DFT results

With HSE06 with spin–orbit coupling, we obtain for C3 Co1 N3 Sr3 (P63/m) a ratio of electrical conductivity to relaxation time at 900 K without doping of 0.00039 ×10¹⁸ per Ω m s.
With HSE06 with spin–orbit coupling, we obtain for hole transport in NASICON-type calcium zirconium phosphate (remark: The holes are so heavy that they may hop rather than move in bands, which the calculation assumes) a Seebeck coefficient α for a doping density of 1e+18/cm³ at room temperature of 668 uV/K, a Seebeck coefficient α for a doping density of 1e+19/cm³ at room temperature of 469 uV/K, a Seebeck coefficient α for a doping density of 1e+20/cm³ at room temperature of 273 uV/K and a Seebeck coefficient α for a doping density of 1e+21/cm³ at room temperature of 99 uV/K.